Computed values

* MnTeO4 (P21/c): r²SCAN+U formation enthalpy -1.51 eV per atom
* Ag8Sn3 (C2/m): DFT-r2SCAN formation enthalpy 0.05 eV per atom
* LaAgTe2 (P2_1/c): r²SCAN+rVV10 formation enthalpy -1.14 eV per atom
* BaLaAg2Sb2 (P-3m1): r²SCAN+rVV10 formation enthalpy -0.88 eV per atom
* LiTlCl4 (P-42c): r²SCAN+rVV10 formation enthalpy -1.28 eV per atom
* BaCuScTeS2 (Cmcm): r²SCAN+rVV10 formation enthalpy -1.65 eV per atom
* Na2CoTiF8 (Cmmm): r²SCAN+U formation enthalpy -3.11 eV per atom
* Cu5Sn (C2/m): DFT-r2SCAN formation enthalpy 0.05 eV per atom
* Cu3GeCl2F6 (C2/m): DFT-r2SCAN formation enthalpy -1.72 eV per atom
* MgCu2Au (Pmmn): DFT-r2SCAN formation enthalpy -0.21 eV per atom
* SrCa2Si6 (C2/m): DFT-r2SCAN formation enthalpy -0.41 eV per atom
* Ba2Mo3As3 (P-6m2): DFT-r2SCAN formation enthalpy -0.80 eV per atom